{"compound": "Ga3AlN4", "space_group": "P3m1", "method": "MACE-MPA-0 (machine-learned potential)", "bulk elastic modulus [GPa]": 160}